| compound | case | functional | remark | adsorption free energy in the harmonic approximation at 200 °C and 10 Pa [eV] | adsorption free energy in the harmonic approximation at 300 °C and 10 Pa [eV] | adsorption free energy in the harmonic approximation at 400 °C and 10 Pa [eV] |
|---|---|---|---|---|---|---|
| CH3CH2C(O)CHCHCCH on Mo(110) | - | optB88-vdW//rev-vdW-DF2 | the same calculation in rev-vdW-DF2 missed its lab check on binding energies | -4.41 | -4.06 | -3.72 |
| AlHF2(ads) on Al3Ti(110) with Al termination | - | optB88-vdW//rev-vdW-DF2 | the same calculation in rev-vdW-DF2 missed its lab check on binding energies | -0.56 | -0.30 | -0.04 |
| SiBr4 adsorbate on the silicon-terminated (111) face of TiSi2 in the C54 structure | - | rev-vdW-DF2 | this method missed its lab check on binding energies | 0.80 | 1.05 | 1.30 |
| CH2CCH2 adsorbed on Ir(111) | - | RPBE//rev-vdW-DF2 | the same calculation in rev-vdW-DF2 missed its lab check on binding energies | -0.20 | 0.07 | 0.35 |
| c-C(CHCH3)CHCHCHCH on NiSi(111) with mixed Ni/Si termination | - | rev-vdW-DF2 | this method missed its lab check on binding energies | -0.91 | -0.61 | -0.32 |
| CFCOH on Ru(0001) | - | r2SCAN+rVV10//rev-vdW-DF2 | the same calculation in rev-vdW-DF2 missed its lab check on binding energies | -3.40 | -3.12 | -2.83 |
| HCHO adsorbed on Al-terminated γ-TiAl(110) | - | optB88-vdW//rev-vdW-DF2 | the same calculation in rev-vdW-DF2 missed its lab check on binding energies | -0.92 | -0.65 | -0.39 |
| SiCl2F2 adsorbed on Ru/Si-terminated CsCl-type RuSi(110) | - | optB88-vdW//rev-vdW-DF2 | the same calculation in rev-vdW-DF2 missed its lab check on binding energies | 0.78 | 1.01 | 1.24 |
| N2 adsorbed on the Co/Si-terminated CoSi(100) surface | - | rev-vdW-DF2 | this method missed its lab check on binding energies | 0.12 | 0.34 | 0.56 |
| adsorbed Al(N(CH3)2)2F on the Al–Ir-terminated (110) surface of IrAl | - | RPBE//rev-vdW-DF2 | the same calculation in rev-vdW-DF2 missed its lab check on binding energies | 0.16 | 0.48 | 0.80 |
| OCHCHCO adsorbed on Co(0001) | - | rev-vdW-DF2 | this method missed its lab check on binding energies | -0.63 | -0.33 | -0.03 |
| SiCl2 adsorption on Ni-terminated δ-Ni2Si(100), axes ordered b < a < c | - | r2SCAN+rVV10//rev-vdW-DF2 | the same calculation in rev-vdW-DF2 missed its lab check on binding energies | -1.89 | -1.63 | -1.37 |
| surface-bound Al(2,4-pentanedionate)Cl2 on NiAl (110), Al/Ni-terminated | acac: acetylacetonate | rev-vdW-DF2 | this method missed its lab check on binding energies | 0.33 | 0.61 | 0.89 |
| adsorbed cyclo[CH2CH2CH2CHCH] on the Si-terminated NbSi2(10-12) surface | - | rev-vdW-DF2 | this method missed its lab check on binding energies | 0.25 | 0.53 | 0.80 |
| Co(CO)4 adsorbed on Al/Co-terminated CoAl(110) | - | RPBE//rev-vdW-DF2 | the same calculation in rev-vdW-DF2 missed its lab check on binding energies; some starts fell apart, so it may be short-lived | -0.95 | -0.65 | -0.36 |
| CH3CCH adsorbed on θ-CuAl2(001) with Al termination | - | optB88-vdW//rev-vdW-DF2 | the same calculation in rev-vdW-DF2 missed its lab check on binding energies | -0.98 | -0.72 | -0.46 |